DFT results

HSE06 on r2SCAN geometries run on a-GaZnO (Ga:Zn = 1:5), Zn atom (bonded to 4 O at 1.96 to 2.04 Å) (the lower in coupling of 2 such), quenched structure 5, no defects (remark: such values missed their lab check; a learned potential made the glass) finished: ⁶⁷Zn C_Q = 25.8 MHz
r2SCAN meta-GGA run on a-InZnO (In:Zn = 1:2), Zn atom (bonded to 4 O; 3.50 Å from the defect) at an O vacancy (charge +2; the missing O was bonded to 2 In and 2 Zn; nearest metals Zn at 2.2 Å, Zn at 2.7 Å, In at 2.8 Å, In at 3.0 Å and Zn at 3.1 Å) (remark: such values missed their lab check; a learned potential made the glass) finished: ⁶⁷Zn C_Q = 25.3 MHz, ηQ = 0.60